Simulation summary

* NaHoSiO<sub>4</sub> in Pnma, orthorhombic: DFT-HSE06 (remark: 4f levels left out) calculated E<sub>gap</sub> 6.06 eV